Sc₅Ir₄Al (P4/mmm, No. 123)
functional: r2SCAN meta-GGA
magnetization: 0.005 T
spin polarization P at the Fermi energy: 9 %

GdGaF₆ (R-3, No. 148)
functional: r2SCAN meta-GGA
magnetization: 0.67 T

RbMgNpBr₆ (P-31c, No. 163)
functional: r²SCAN+U
magnetization: 0.14 T

Fr₂AmO₂F₄ (C2/m, No. 12)
functional: r2SCAN meta-GGA
magnetization: 0.18 T

Ti₃Ni₂RhGa₃ (P-62m, No. 189)
functional: r2SCAN meta-GGA
magnetization: 0.14 T
spin polarization P at the Fermi energy: 35 %

Tl3AgMn2Cl9 (P-3m1)
functional: r²SCAN+U+rVV10
magnetization: 0.28 T
spin polarization P at the Fermi energy: 100 %

CaRhPd (Imma, No. 74)
functional: r2SCAN meta-GGA
magnetization: 0.046 T
spin polarization P at the Fermi energy: -17 %

LiPuSe₂ (R-3m, No. 166)
functional: r2SCAN meta-GGA
magnetization: 0.59 T

NiPd₄Au (Pmmm, No. 47)
functional: r2SCAN meta-GGA
magnetization: 0.26 T
spin polarization P at the Fermi energy: -64 %

CsHgF₅ (Imma, No. 74)
functional: r2SCAN meta-GGA
magnetization: 0.015 T
spin polarization P at the Fermi energy: 2 %

Mn₃FeN₄ (I-42m, No. 121)
functional: r2SCAN meta-GGA
magnetization: 0.92 T
spin polarization P at the Fermi energy: 95 %

CrNi₁₄Ge (P4/mmm, No. 123)
functional: r2SCAN meta-GGA
magnetization: 0.34 T
spin polarization P at the Fermi energy: -72 %

YNi₄Pt (F-43m, No. 216)
functional: r2SCAN meta-GGA
magnetization: 0.29 T
spin polarization P at the Fermi energy: -67 %

RhRuNbO₆ (P-31c, No. 163)
functional: r2SCAN meta-GGA
magnetization: 0.24 T
spin polarization P at the Fermi energy: -100 %

KBe₂CrF₈ (R-3, No. 148)
functional: r²SCAN+U
magnetization: 0.23 T

Ca2NiIr4Ge3 (P-4m2)
functional: r2SCAN meta-GGA
magnetization: 0.020 T
spin polarization P at the Fermi energy: -14 %